| formula | system | theory | remark | energy of the heaped or upright form less the flat-lying form [eV] |
|---|---|---|---|---|
| a 6-atom Nb cluster on bare Si(100), with buckled dimers (p(2×2)) | unreacted with the surface | r²SCAN+rVV10 | this method missed its lab check; an atom lies within the surface; rests on an intact structure that is metastable against reacting with the surface; the program warned about an electronic state; the flat form isn't level | 0.27 |
| Zn_6 cluster supported on a MoS2 monolayer | prior to any reaction with the substrate | r²SCAN+rVV10 | this method missed its lab check; a larger cell may hold a lower, longer shape | 0.33 |
| Ag_4 cluster supported on a MoSe2 monolayer | prior to any reaction with the substrate | r²SCAN+rVV10 | this method missed its lab check | -0.16 |
| Re_3/β-Si3N4(10-10) with surface NH2 and NH densities of 4.5 and 4.5 nm⁻², respectively | prior to any reaction with the substrate | DFT-PBEsol | the same calculation in r2SCAN+rVV10 missed its lab check; may include a change of the surface itself; rests on an intact structure that is metastable against reacting with the surface; the program warned about an electronic state; the flat form isn't level | -0.23 |
| cluster of 6 Sb atoms on α-cristobalite SiO2(101) terminated by 2.4 OSi(CH3)3 and 2.4 OH groups per square nanometer | prior to any reaction with the substrate | r²SCAN+rVV10 | this method missed its lab check; may include a change of the surface itself; the flat form isn't level | -2.18 |
| 3-atom zinc cluster supported on monolayer HfS2 in the 1T phase | prior to any reaction with the substrate | r²SCAN+rVV10 | this method missed its lab check; the flat form isn't level | 0.87 |
| a 3-atom Al cluster on bare RuO2(110) | unreacted with the surface | RPBE | the same calculation in r2SCAN+rVV10 missed its lab check; rests on an intact structure that is metastable against reacting with the surface; the slab's magnetism may be an artefact | 1.05 |
| Ru_5/m-WO3(001) (clean surface) | prior to any reaction with the substrate | DFT-PBEsol | the same calculation in r2SCAN+rVV10 missed its lab check; an atom lies within the surface; the flat form isn't level | -0.87 |
| Sb_6 on clean GaAs(110) | prior to any reaction with the substrate | HSE06+D3(BJ)//r²SCAN+rVV10 | the same calculation in r2SCAN+rVV10 missed its lab check | -0.50 |
| Mg6 cluster on Rh(111) | prior to any reaction with the substrate | DFT-PBEsol | the same calculation in r2SCAN+rVV10 missed its lab check; a larger cell may hold a lower, longer shape | 1.30 |
| a 6-atom Mn cluster on Ti(0001) | unreacted with the surface | DFT-PBEsol | the same calculation in r2SCAN+rVV10 missed its lab check; includes a change of the slab's own moment; the program warned about an electronic state; the slab's magnetism may be an artefact; its magnetic state differs between methods | 0.65 |
| a 6-atom Au cluster on TiN(111), with a full layer of F in the places of the next N | unreacted with the surface | r²SCAN+rVV10 | this method missed its lab check; a larger cell may hold a lower, longer shape; an idealized termination | 0.30 |
| Sb4 cluster on Pt(111) | prior to any reaction with the substrate | r²SCAN+rVV10 | this method missed its lab check; a larger cell may hold a lower, longer shape; the program warned about an electronic state | 3.00 |
| Sn_6 cluster supported on a WS2 monolayer | prior to any reaction with the substrate | RPA@PBEsol//r²SCAN+rVV10 | the flat form isn't level; not checked against measurements; its convergence wasn't tested | -1.20 |
| a 6-atom Mn cluster on bare WC(0001), ending in W | unreacted with the surface | r²SCAN+rVV10 | this method missed its lab check; a larger cell may hold a lower, longer shape; the heaped form may be barely stable, or a saddle | 1.05 |
| 4-atom iron cluster on the bare (110) surface of rutile TiO2 | prior to any reaction with the substrate | rev-vdW-DF2 | the same calculation in r2SCAN+rVV10 missed its lab check; depends on the slab's thickness | 0.25 |
| a 6-atom Co cluster on hydroxylated monoclinic HfO2(-111), with 2.3 terminal OH and 2.3 bridging OH per nm² | unreacted with the surface | rev-vdW-DF2 | the same calculation in r2SCAN+rVV10 missed its lab check; rests on an intact structure that is metastable against reacting with the surface | -0.69 |